First-principles data

OH-terminated amorphous SiO₂ (4.1 OH nm⁻²), reaction O-[C3H9Si]* + Hf(MeCp)2Me(OMe) → O-Hf(MeCp)2(OMe)* + [C3H9Si]Me (Hf(MeCp)2Me(OMe) = methoxo(methyl)bis(methylcyclopentadienyl)hafnium) at a full inhibitor layer of (dimethylamino)trimethylsilane (bound by SiMe3(NMe2) + H* → SiC3H9* + C2H7N; 2.8 per nm²), 1.45 nm² cell; rev-vdW-DF2//r2SCAN+rVV10 (remark: not checked against measurements; from a constrained structure, not a true saddle; one patch of a glass that a learned potential made; the slab has a lower form); apparent barrier (transition state vs. separated reactants): 3.24 eV; activation energy from the adsorbed state: 3.87 eV